Task: estimate the r²SCAN result for Ba$_2$PdAl$_7$ in P4mm.
Answer: density 4.12 g cm⁻³, ΔE vs. competing phases 37 meV/atom, E$_{coh}$ 3.72 eV per atom and density of states at the Fermi level 0.40 per eV per atom

Task: estimate the vdW-DF-cx result for YCl3 in P63/mcm.
Answer: density 2.53 g cm⁻³
When YCl3 (monoclinic, C2/m) is measured, the density is 2.61 g/cm³ (298 K, X-ray density).

Q: What does r2SCAN+rVV10 give for Cd$_2$TeI$_2$ in I$\bar{4}$m2?
A: The magnetization M is 0.00 μ_B/atom.

Task: estimate the r²SCAN result for CsTl$_3$F$_4$ in R3m.
Answer: density 6.95 g cm⁻³, ΔE vs. competing phases 20 meV/atom and E$_{coh}$ 3.41 eV per atom

Q: What does r2SCAN+rVV10 give for SrCd2As2 in P-3m1 (remark: without LO-TO splitting)?
A: The highest phonon wavenumber at q = 0 (without LO–TO splitting) is 170 cm⁻¹.

Q: What does r2SCAN with the coupling to phonons give for SrCaRh$_4$ in F$\bar{4}$3m?
A: The γ (r2SCAN) is 57.90 mJ/(mol K²).

Task: estimate the GGA-PBEsol result for Pt12ZnGa3 in Im-3m.
Answer: magnetization M 0.00 μ_B/atom

Q: What does r2SCAN, from the optical spectrum give for SrTiTa$_2$S$_6$ in P$\bar{3}$1m?
A: The free-carrier plasma frequency ω$_p$ is 3.54 eV.

Task: estimate the r2SCAN, from the optical spectrum result for YAlC in Cmcm.
Answer: free-carrier plasma frequency ω$_p$ 3.77 eV

Q: What does HSE give for Ba$_2$Cd$_2$As$_3$ in C2/m?
A: The calculated energy band gap is 0.66 eV.

Task: estimate the HSE result for MgHSCl in Pmn2$_1$.
Answer: calculated minimum direct energy gap 4.91 eV

Task: estimate the r2SCAN with independent particles and HSE06's gap, at long wavelengths result for LiMg$_4$AlP$_4$ in C2/m (gap: HSE06, wavelength: 589, thickness: 500).
Answer: zero-frequency IPA refractive index n(0) 2.86 and Δn(ω→0) in the IPA 0.095

Q: What does r²SCAN give for Pb$_2$GaNbO$_6$ in Cmc2$_1$?
A: The separation ΔE between the top valence band and the next lower band at the hole band edge is 0.55 eV, the minimum energy separation to the next conduction band for states near the CBM is 0.39 eV, the minimum splitting between the top two valence bands near the VBM is 0.42 eV, the magnitude of the exchange splitting of the conduction band edge is 0.00 eV and the energy separation between the VBM and the opposite-spin valence band edge is 0.00 eV.

Task: estimate the r²SCAN result for Sr14C38P7 in P-3 (wavelength: 633, thickness: 10).
Answer: reflectance contrast between polarisations at 633 nm 8 points

Q: What does HSE give for InGaBr2 in Pmma?
A: The calculated energy band gap is 1.26 eV.

Q: What does r²SCAN give for NaBaRhH$_4$ in P4/nmm?
A: The cell volume per atom is 15.5 A^3/atom.

Task: estimate the r2SCAN, of the electrons alone, at long wavelengths result for NaSbTe$_2$ in C2/c.
Answer: optical refractive index 3.521 and birefringence Δn 0.803

Task: estimate the r²SCAN result for TiPdSi in Pnma.
Answer: density 6.87 g cm⁻³, ΔE vs. competing phases -92 meV/atom, E$_{coh}$ 5.35 eV per atom and density of states at the Fermi level 0.13 per eV per atom

Q: What does the Bethe-Salpeter equation (on r2SCAN's bands) give for AgScP$_2$S$_6$ in P$\bar{3}$1c?
A: The S$_1$ exciton binding energy (BSE) is 0.399 eV, the E(first bright exciton) − E(S$_1$) is 142 meV, the E(first non-dark singlet) − E(S$_1$) is 1 meV and the exciton singlet–triplet splitting is 98.9 meV.

Task: estimate the r2SCAN+rVV10 result for LiCaSiPN$_4$ in I$\bar{4}$.
Answer: position of the highest-frequency N-14 NQR line 1.693 MHz

Q: What does DD-r2SCANH with spin-orbit coupling give for AgBrF$_4$ in C2/m?
A: The E$_g$^dir − E$_g$ (DD-r2SCANH) is 0.18 eV.

Task: estimate the r2SCAN+rVV10 result for Cs$_3$K$_2$AuSb$_2$ in P6$_3$/mmc.
Answer: heat of formation -0.56 eV per atom

Task: estimate the HSE result for Ag2GaTe2I in I-4m2.
Answer: cell volume per atom 32.5 A^3/atom

Q: What does r²SCAN give for Sr$_2$Pd$_2$SiP in P$\bar{6}$m2?
A: The density is 5.42 g cm⁻³, the ΔE vs. competing phases is 59 meV/atom, the E$_{coh}$ is 4.22 eV per atom and the density of states at the Fermi level is 0.61 per eV per atom.